formula & symmetry & theory & mean atomic volume [Å³/atom] \\
\hline
MoCo3Si8 & Cmmm & GFN1-xTB (tight binding) & 15 \\